Calculated properties

HSE06 on r2SCAN geometries predicts that an In atom (bonded to 5 O; 3.72 Å from the defect) at an O vacancy holding one H (charge -1; as H on metal; the missing O was bonded to 1 Ga and 3 Zn; nearest metals Zn at 1.8 Å, Zn at 1.9 Å, Zn at 2.0 Å, Ga at 3.0 Å and In at 3.3 Å) in InGaZnO4 in the amorphous phase (remark: such values missed their lab check, which had only other elements; a learned potential made the glass; it may ionize in a larger cell; metals trap two of the electrons, and in HSE06 such forms are almost never as stable as charge +1; the sign means little, as η is near 1) has a C_Q (e²qQ/h) of ¹¹⁵In of 331 MHz.
HSE06 on r2SCAN geometries predicts that an In atom (bonded to 6 O; 3.78 Å from the defect) at interstitial H (charge +1; as a hydroxyl; nearest metals Zn at 2.5 Å, In at 2.6 Å, Ga at 2.6 Å, In at 2.7 Å and In at 3.0 Å) in non-crystalline In–Ga–Zn oxide with [In]:[Ga]:[Zn] = 4:1:1 (remark: such values missed their lab check, which had only other elements; a learned potential made the glass) has a C_Q (e²qQ/h) of ¹¹⁵In of -272 MHz.
r2SCAN gives an In atom (bonded to 5 O; 3.49 Å from the defect) at interstitial H (charge +1; as a hydroxyl; nearest metals In at 2.7 Å, In at 2.7 Å, In at 2.8 Å, In at 3.2 Å and Ga at 3.4 Å) in amorphous In-Ga-Zn oxide (In:Ga:Zn = 2:1:1) (remark: such values missed their lab check, which had only other elements; a learned potential made the glass) a C_Q (e²qQ/h) of ¹¹⁵In of -69 MHz and an asymmetry parameter of the nuclear quadrupole interaction of 0.46.